First-principles data

Task: estimate the r2SCAN result for Ti4WC4 (I4/m, tetragonal).
Answer: ρ_calc 7.00 g/cm³, formation energy with respect to competing phases 74 meV/atom, cohesive energy per atom 7.15 eV per atom and D(EF) 0.38 per eV per atom

Task: estimate the r2SCAN result for AlSiAs (P3m1, trigonal).
Answer: ρ_calc 3.27 g/cm³, formation energy with respect to competing phases 35 meV/atom and cohesive energy per atom 4.09 eV per atom

Q: What does r2SCAN give for ordered Mg0.625Hg0.375 (P6_3/mcm, hexagonal)?
A: The ρ_calc is 6.96 g/cm³, the formation energy with respect to competing phases is -3 meV/atom, the cohesive energy per atom is 1.47 eV per atom and the D(EF) is 0.26 per eV per atom.

Task: estimate the r2SCAN result for Ba2Sr4Al3Sb3O18 (I4/mmm).
Answer: ρ_calc 6.25 g/cm³, formation energy with respect to competing phases 15 meV/atom and cohesive energy per atom 5.45 eV per atom

Q: What does PBEsol give for TiPtGa (P6_3/mmc, hexagonal)?
A: The ρ_calc is 11.60 g/cm³ and the D(EF) is 0.56 per eV per atom.

Q: What does r2SCAN give for RbV12S4 (Cmmm, orthorhombic)?
A: The ρ_calc is 4.96 g/cm³, the cohesive energy per atom is 4.62 eV per atom and the D(EF) is 0.846 per eV per atom.

Q: What does r2SCAN give for AuHf2(PO4)3 (C2)?
A: The ρ_calc is 5.36 g/cm³, the formation energy with respect to competing phases is 39 meV/atom and the cohesive energy per atom is 6.05 eV per atom.

Task: estimate the r2SCAN result for AuReO4 (Cmcm, orthorhombic).
Answer: ρ_calc 7.34 g/cm³, formation energy with respect to competing phases 51 meV/atom and cohesive energy per atom 4.92 eV per atom

Task: estimate the r2SCAN+rVV10 result for Pr3NiTe (P2_1/m, monoclinic).
Answer: ρ_calc 6.97 g/cm³, formation energy with respect to competing phases 19 meV/atom and D(EF) 0.90 per eV per atom

Task: estimate the r2SCAN result for SnB2O4 (Pbcn, orthorhombic).
Answer: ρ_calc 4.20 g/cm³, formation energy with respect to competing phases 44 meV/atom and cohesive energy per atom 6.05 eV per atom

Task: estimate the r2SCAN result for TaPd3 (Pmmn, orthorhombic).
Answer: ρ_calc 13.65 g/cm³, formation energy with respect to competing phases 10 meV/atom, cohesive energy per atom 5.54 eV per atom and D(EF) 0.48 per eV per atom

Task: estimate the r2SCAN+rVV10 result for ScIn2W2N4 (R-3m, rhombohedral).
Answer: ρ_calc 9.94 g/cm³, formation energy with respect to competing phases 7 meV/atom, cohesive energy per atom 5.89 eV per atom and D(EF) 0.31 per eV per atom

Q: What does r2SCAN+rVV10 give for TlIn4Al5F30 (P-1)?
A: The ρ_calc is 4.73 g/cm³, the formation energy with respect to competing phases is 10 meV/atom and the cohesive energy per atom is 4.74 eV per atom.

Q: What does r2SCAN+U give for CoRh2O4 (Fd-3m)?
A: The ρ_calc is 7.04 g/cm³ and the formation energy with respect to competing phases is -44 meV/atom.

Task: estimate the r2SCAN+rVV10 result for Ge3Se2S (P3m1, trigonal).
Answer: ρ_calc 5.11 g/cm³, formation energy with respect to competing phases 73 meV/atom and cohesive energy per atom 3.63 eV per atom

Task: estimate the r2SCAN result for BaAlSi (P213).
Answer: ρ_calc 3.79 g/cm³, cohesive energy per atom 3.80 eV per atom and D(EF) 0.183 per eV per atom